DFT results

1. CaMgF4, (001)-cut slab, thickness: approx. 8 Å, indexing: ordered cell, substitution: Cl for outermost F: DFT (PBEsol) ⟨dNN⟩ 2.064 Å, thickness between the outermost atoms 8.483 Å, distance from a substituent to the closest unsubstituted atom of the slab 2.393 Å
2. ordered Mg0.5Cd0.25Hg0.25Se [No. 8], (010) surface plane, 10.7 Å thick: hybrid DFT (HSE06) ⟨dNN⟩ 2.563 Å, geometric slab thickness excluding atomic radii 9.062 Å, minimum distance between any two atoms 2.497 Å
3. HfCuSi2 [No. 129], (100) surface plane, 3.7 Å thick: DFT (r2SCAN) ⟨dNN⟩ 2.398 Å, geometric slab thickness excluding atomic radii 2.384 Å, minimum distance between any two atoms 2.283 Å
4. Mn5Rh [P-62m], (10-10) surface, 11.3 Å film: DFT (PBEsol) ⟨dNN⟩ 2.358 Å, geometric slab thickness excluding atomic radii 9.765 Å, minimum distance between any two atoms 2.198 Å
5. Ti3MoRh2 [P-3m1], (10-10) surface, 11.3 Å film: DFT (r2SCAN) ⟨dNN⟩ 2.537 Å, geometric slab thickness excluding atomic radii 10.01 Å, minimum distance between any two atoms 2.306 Å
6. VMnRuCo [No. 216], (110) surface plane, 8.2 Å thick: DFT (r2SCAN) (remark: doubtful) ⟨dNN⟩ 2.472 Å, geometric slab thickness excluding atomic radii 6.660 Å, minimum distance between any two atoms 2.427 Å
7. Au2CuSn4 [C2/m], (110) surface, 11.6 Å film: DFT (r2SCAN) ⟨dNN⟩ 2.665 Å, geometric slab thickness excluding atomic radii 10.71 Å, minimum distance between any two atoms 2.607 Å
8. MgRh2In [No. 225], (110) surface plane, 8.9 Å thick: DFT (r2SCAN) ⟨dNN⟩ 2.681 Å, geometric slab thickness excluding atomic radii 6.934 Å, minimum distance between any two atoms 2.628 Å